Calculated properties

We ran r2SCAN on triclinic iridium ditelluride in P-1, No. 2 (r2SCAN structure, axes a < b < c) (remark: without dispersion, so weakly bound layers or chains may lie too far apart) and found that its ratio λ/⟨σ⟩ of mean free path to direction-averaged conductivity (constant λ) is 29.0 ×10⁻¹⁶ Ω m².

We ran r2SCAN on Hf₄NiP in P4/mcc, No. 124 (r2SCAN structure) and found that its product of bulk resistivity and electron mean free path for current along a, with constant mean free path is 22.0 ×10⁻¹⁶ Ω m², its ρ₀λ product along c (constant mean free path approximation) is 13.0 ×10⁻¹⁶ Ω m² and its ratio λ/⟨σ⟩ of mean free path to direction-averaged conductivity (constant λ) is 17.8 ×10⁻¹⁶ Ω m².

We ran r2SCAN on Al₃Ir in P6₃/mmc, No. 194 (remark: not checked against measurements; the lattice has imaginary phonons at 295 K in one or more functionals) and found that its product of bulk resistivity and electron mean free path for current along a, with constant mean free path is 34.6 ×10⁻¹⁶ Ω m², its ρ₀λ product along c (constant mean free path approximation) is 19.7 ×10⁻¹⁶ Ω m² and its direction-averaged ρ₀λ product (constant mean free path approximation) is 27.6 ×10⁻¹⁶ Ω m².

When Cu2HfIn in Fm-3m is calculated with PBEsol (remark: not checked against measurements), the ρ₀λ product (constant mean free path approximation) is 12.3 ×10⁻¹⁶ Ω m².

We ran r2SCAN on Ta₃S₂ in Aem2, No. 39 (r2SCAN structure, axes c < a < b) (remark: its Fermi surface is small, so slight doping could change this greatly) and found that its product of bulk resistivity and electron mean free path for current along a, with constant mean free path is 196 ×10⁻¹⁶ Ω m², its ρ₀λ product along b (constant mean free path approximation) is 1200 ×10⁻¹⁶ Ω m², its ρ₀λ product along c (constant mean free path approximation) is 213 ×10⁻¹⁶ Ω m² and its ratio λ/⟨σ⟩ of mean free path to direction-averaged conductivity (constant λ) is 282 ×10⁻¹⁶ Ω m².

When NiAs-type IrSn is calculated with TASK (remark: not checked against measurements), the product of bulk resistivity and electron mean free path for current along a, with constant mean free path is 9.97 ×10⁻¹⁶ Ω m², the ρ₀λ product along c (constant mean free path approximation) is 14.7 ×10⁻¹⁶ Ω m² and the direction-averaged ρ₀λ product (constant mean free path approximation) is 11.2 ×10⁻¹⁶ Ω m².

When YCu₂Ge₂ in I4/mmm, No. 139 (r2SCAN structure) is calculated with r2SCAN, the product of bulk resistivity and electron mean free path for current along a, with constant mean free path is 18.4 ×10⁻¹⁶ Ω m², the ρ₀λ product along c (constant mean free path approximation) is 16.8 ×10⁻¹⁶ Ω m² and the ratio λ/⟨σ⟩ of mean free path to direction-averaged conductivity (constant λ) is 17.9 ×10⁻¹⁶ Ω m².

We ran PBEsol on ScPtZn in Cmcm (r2SCAN structure, axes a < c < b) and found that its product of bulk resistivity and electron mean free path for current along a, with constant mean free path is 9.86 ×10⁻¹⁶ Ω m², its ρ₀λ product along b (constant mean free path approximation) is 17.2 ×10⁻¹⁶ Ω m², its ρ₀λ product along c (constant mean free path approximation) is 14.4 ×10⁻¹⁶ Ω m² and its ratio λ/⟨σ⟩ of mean free path to direction-averaged conductivity (constant λ) is 13.1 ×10⁻¹⁶ Ω m².